Computed values

- PdAu₇ (Fm3̄m, no. 225): isotropic Eliashberg theory in r²SCAN isotropic Eliashberg T_c 0.0 K